## Sr5EuMg2Ag4 [I4/mmm]
r²SCAN results
magnetic moment per atom: 0.64 μ_B/atom